First-principles data

Within DFT-r2SCAN, a freestanding 0.22 nm thick membrane with (110) surface orientation, made of molybdenum (No. 229) (1 monolayer) (remark: this method missed its lab check on elements' work functions; the relaxation wasn't fully converged; magnetic here, unlike the bulk, perhaps spuriously) is found to have a workfunction ϕ of 5.05 eV. N-covered Al(110) at a coverage of 6.7 N atoms/nm², starting from the clean surface (0.90 nm² surface cell) was studied in RPBE//r2SCAN+rVV10 (remark: a rebuilt layer, which a real surface needn't reach; r2SCAN+rVV10 missed its lab check on level shifts), where its electronic work function equals 4.26 eV and its work function change relative to the unmodified surface equals 0.23 eV. An unsupported nanowire of diameter 0.56 nm with its axis along [100], made of molybdenum disilicide (No. 139) (6 atoms/cell, cell formula Mo₂Si₄) was studied in PBEsol on rescaled r2SCAN geometries (remark: this method missed its lab check on elements' work functions; partly reconstructed from the ideal cut), where its workfunction ϕ equals 4.29 eV. Al(CH₃) overlayer on Rh(211) (surface cell area 1.07 nm²) was studied in rev-vdW-DF2, where its work function at an adsorbate density of 10.3 nm⁻² equals 4.39 eV, its Bader net charge per adsorbed species (mean) at 10.3/nm² equals 1.23 e, its work function at an adsorbate density of 11.2 nm⁻² equals 4.38 eV and its Bader net charge per adsorbed species (mean) at 11.2/nm² equals 1.24 e. An unsupported nanowire of diameter 1.53 nm with its axis along [2-1-10], made of osmium (No. 194) (periodic cell containing 36 atoms) was studied in RPBE on rescaled r2SCAN geometries (remark: this method missed its lab check on elements' work functions), where its workfunction ϕ equals 4.89 eV. An unsupported nanowire of diameter 0.81 nm with its axis along [10-10], made of molybdenum phosphide (No. 187) (20 atoms/cell, cell formula Mo₁₀P₁₀) was studied in DFT-r2SCAN (remark: this method missed its lab check on elements' work functions; partly reconstructed from the ideal cut; counted from a Fermi level inside its gap), where its workfunction ϕ equals 4.58 eV. Within rev-vdW-DF2, N overlayer of adatoms on Al-terminated Al₃Ta(110) (surface cell area 1.4 nm²) is found to have a work function at an adsorbate density of 0.7 nm⁻² of 4.12 eV, a Bader net charge per adsorbed species (mean) at 0.7/nm² of -2.00 e and a work function at an adsorbate density of 2.2 nm⁻² of 4.16 eV. Within DFT-r2SCAN, an unsupported nanowire of diameter 0.99 nm with its axis along [111], made of gold (No. 225) (periodic cell containing 31 atoms) (remark: this method missed its lab check on elements' work functions) is found to have a workfunction ϕ of 4.82 eV. Within r2SCAN+rVV10, an inhibitor layer of acetylacetone (enol) (bound by Hacac → C5H7O2* + ½ H2) on clean Co(0001) surface (lateral cell area 1.47 nm², 0.7 molecules per square nanometre) is found to have a vacuum level relative to the Fermi level, E_vac − EF of 4.27 eV. Within rev-vdW-DF2, an adlayer of atomic Cl on Al/Co-terminated CoAl(110) (0.91 nm² cell) (remark: the surface itself rearranges) is found to have a work function at an adsorbate density of 11.0 nm⁻² of 5.27 eV and a Bader net charge per adsorbed species (mean) at 11.0/nm² of -0.70 e. Within RPBE on rescaled r2SCAN geometries, an unsupported nanowire of diameter 0.63 nm with its axis along [001], made of tungsten disilicide (No. 139) (18 atoms/cell, cell formula W₆Si₁₂) (remark: this method missed its lab check on elements' work functions) is found to have a workfunction ϕ of 4.46 eV. an adlayer of Cp on Si-terminated C54-TiSi2(111) (surface cell area 1.82 nm²) was studied in rev-vdW-DF2 (remark: lies above a mixture of thinner and denser layers in rev-vdW-DF2), where its work function at an adsorbate density of 2.8 nm⁻² equals 4.34 eV and its Bader net charge per adsorbed species (mean) at 2.8/nm² equals -0.58 e.